Task: estimate the RPBE ΔSCF on r2SCAN+rVV10 geometries result for a C atom (in C2H6Al; bonded to 3 H and Al, and to W of the surface) of the adsorbed product of the step AlMe3 → AlMe2* + Me* on W(110) (clean surface) (adsorbed at an areal density of 0.88/nm²) (remark: its lab check passed, but had no case like this; the product may have lower forms).
Answer: C 1s core-level binding energy relative to E_F (calibrated against one experimental peak) 283.50 eV

Q: What does HSE06 ΔSCF on r2SCAN+rVV10 geometries give for a C atom (in C11H24N3Zr; bonded to 3 H and N; C-N 1.45 Å; one of 2 alike) of reacted ZrCp(NMe2)3 (turned into C11H24N3Zr (with H from the slab, on O)) on (2×1)-reconstructed Si(100) surface with one Si–OH and one Si–H per dimer, all Si–OH on the same side of the row (adsorbed at an areal density of 0.85/nm²) (remark: its lab check passed, but had no case like this; other products may be lower)?
A: The C 1s core ionization energy (relative to the vacuum level of the surface with no adsorbate, calibrated using one experimental peak) is 289.36 eV.

Q: What does HSE06 ΔSCF on r2SCAN+rVV10 geometries give for a C atom (bonded to N and 3 C; one of 2 alike) of gaseous 1,4-di-tert-butyl-1,4-diazabutadiene (tBu-dad) (single molecule in vacuum)?
A: The C 1s core-electron binding energy (CEBE) relative to vacuum after calibration to a single measured line is 291.36 eV and the C 1s binding energy shift relative to C bonded to 4 H in gas-phase CH₄ is 0.52 eV.

Task: estimate the r2SCAN ΔSCF on r2SCAN+rVV10 geometries result for a C atom (in a molecule with no bond to the surface; bonded to 3 H and C; 2.9 Å above the adsorbate-free surface's top heavy atom) of intact adsorbed (3-aminopropyl)triethoxysilane on non-crystalline SiO₂ carrying 4.1 OH per nm² of surface (adsorbed at an areal density of 0.69/nm²) (remark: its lab check passed, but had no case like this; one small patch, and a learned potential made the glass; the surface is metastable, as it has a lower form).
Answer: C 1s core ionization energy (relative to the vacuum level of the surface with no adsorbate, calibrated using one experimental peak) 291.19 eV

Task: estimate the HSE06 ΔSCF on r2SCAN+rVV10 geometries result for a C atom (in C8H13HfO; bonded to 3 C and Hf) of the adsorbed product of the step O-H* + Hf(MeCp)2Me(OMe) → O-Hf(MeCp)Me(OMe)* + MeCpH on hydroxylated monoclinic HfO₂ (1̄11) facet with 2.3 terminal OH and 2.3 μ-OH groups per nm² (adsorbed at an areal density of 0.76/nm²) (remark: its lab check passed, but had no case like this; the product may have lower forms).
Answer: C 1s core ionization energy (relative to the vacuum level of the surface with no adsorbate, calibrated using one experimental peak) 289.92 eV

Q: What does HSE06 ΔSCF on r2SCAN+rVV10 geometries give for a C atom (in C9H24HfN3; bonded to 3 H and C; one of 3 alike) of the adsorbed product of the step Ge-H* + Hf(NEtMe)4 → Ge-Hf(NEtMe)3* + HNEtMe on H-terminated Ge(100)-(2×1) (one H per dimer atom) (adsorbed at an areal density of 0.78/nm²) (remark: its lab check passed, but had no case like this; the product may have lower forms)?
A: The C 1s core ionization energy (relative to the vacuum level of the surface with no adsorbate, calibrated using one experimental peak) is 289.94 eV.

Q: What does PBEsol ΔSCF on r2SCAN+rVV10 geometries give for a C atom (in C2H6N; bonded to 3 H and N; one of 2 alike) of reacted Ta(NMe2)5 (split into C8H24N4Ta (on Co and Si) and C2H6N (on Si)) on CoSi₂(111) without adsorbates, its outer trilayer consisting of one Co plane between two Si planes (adsorbed at an areal density of 0.91/nm²) (remark: its lab check passed, but had no case like this; other products may be lower)?
A: The C 1s core-level binding energy relative to E_F (calibrated against one experimental peak) is 285.24 eV.

Q: What does HSE06 ΔSCF on r2SCAN+rVV10 geometries give for a C atom (bonded to 3 H and N; C-N 1.44 Å) of gaseous N,N'-dimethyl-2,4-pentanediimine (enamine) (Hnacnac) (single molecule in vacuum)?
A: The C 1s core-electron binding energy (CEBE) relative to vacuum after calibration to a single measured line is 291.59 eV and the C 1s binding energy shift relative to C bonded to 4 H in gas-phase CH₄ is 0.75 eV.

Q: What does r2SCAN ΔSCF on r2SCAN+rVV10 geometries give for a C atom (in CH4InO; bonded to 3 H and In) of the adsorbed product of the step O-InMe2* + H2O → O-InMe(OH)* + CH4 (earlier: InMe3 binds at O-H and loses Me as CH4) on hydroxylated wurtzite ZnO(0001) surface with 5.6 OH per nm² in bridge sites (adsorbed at an areal density of 0.92/nm²) (remark: its lab check passed, but had no case like this; the slab has an unscreened polarization field; the slab's own field lowers the top's lines by roughly 0.2 eV against the substrate's; the product may have lower forms)?
A: The C 1s core ionization energy (relative to the vacuum level of the surface with no adsorbate, calibrated using one experimental peak) is 287.69 eV.

Q: What does r2SCAN ΔSCF on r2SCAN+rVV10 geometries give for a C atom (in a molecule with no bond to the surface; bonded to 2 C and S) of intact adsorbed PhSH on non-crystalline Al₂O₃ carrying 7.2 OH per nm² of surface (adsorbed at an areal density of 0.90/nm²) (remark: its lab check passed, but had no case like this; one small patch, and a learned potential made the glass; the surface is metastable, as it has a lower form)?
A: The C 1s core ionization energy (relative to the vacuum level of the surface with no adsorbate, calibrated using one experimental peak) is 291.01 eV.

Q: What does RPBE ΔSCF on r2SCAN+rVV10 geometries give for a C atom (in CH3; bonded to 3 H, and to 3 Ru of the surface) of reacted Hf(MeCp)2Me(OMe) (split into C13H17HfO (on Ru) and CH3 (on Ru)) on Ru(0001) (clean surface) (adsorbed at an areal density of 0.63/nm²) (remark: its lab check passed, but had no case like this; other products may be lower)?
A: The C 1s core-level binding energy relative to E_F (calibrated against one experimental peak) is 284.31 eV.

Task: estimate the HSE06 ΔSCF on r2SCAN+rVV10 geometries result for a C atom (in C4H10Al; bonded to 3 H and C; C-C 1.54 Å) of reacted AlEt3 (split into C4H10Al (on O) and C2H5 (on Ga)) on clean amorphous InGaZnO₄ surface (adsorbed at an areal density of 0.86/nm²) (remark: its lab check passed, but had no case like this; one small patch, and a learned potential made the glass; other products may be lower).
Answer: C 1s core ionization energy (relative to the vacuum level of the surface with no adsorbate, calibrated using one experimental peak) 290.32 eV

Task: estimate the HSE06 ΔSCF on r2SCAN+rVV10 geometries result for a C atom (in C2H5S; bonded to 3 H and C) of reacted EtSH (split into C2H5S (on In) and H (on O)) on bixbyite In₂O₃ exposing an adsorbate-free (111) plane (adsorbed at an areal density of 0.56/nm²) (remark: its lab check passed, but had no case like this; other products may be lower).
Answer: C 1s core ionization energy (relative to the vacuum level of the surface with no adsorbate, calibrated using one experimental peak) 290.10 eV

Q: What does RPBE ΔSCF on r2SCAN+rVV10 geometries give for a C atom (bonded to 3 H and Pt, and to 2 Ru of the surface) of intact adsorbed Pt(MeCp)Me3 on bare RuAl(110) surface (adsorbed at an areal density of 1.00/nm²) (remark: its lab check passed, but had no case like this; partly dissociated, with a bond stretched by over 18%; at best metastable, as a reacted form is lower)?
A: The C 1s core-level binding energy relative to E_F (calibrated against one experimental peak) is 284.28 eV.

Q: What does PBEsol ΔSCF on r2SCAN+rVV10 geometries give for a C atom (in C2H5Zn; bonded to 3 H and C) of the adsorbed product of the step N-H* + ZnEt2 → N-ZnEt* + C2H6 on (0001) surface of β-Si₃N₄ with NH₂ and NH coverages of 6.0 and 6.0 nm⁻² (adsorbed at an areal density of 0.67/nm²) (remark: its lab check passed, but had no case like this; the product may have lower forms)?
A: The C 1s core ionization energy (relative to the vacuum level of the surface with no adsorbate, calibrated using one experimental peak) is 288.77 eV.

Q: What does r2SCAN ΔSCF on r2SCAN+rVV10 geometries give for a C atom (bonded to 3 H and N; C-N 1.45 Å; one of 2 alike) of intact adsorbed Ti(NMe2)4 on bare NiAl(110) surface (adsorbed at an areal density of 1.08/nm²) (remark: its lab check passed, but had no case like this; the hole is probably overscreened in this small cell; a charge-transfer final state, so the main line may lie higher)?
A: The C 1s core-level binding energy relative to E_F (calibrated against one experimental peak) is 286.44 eV.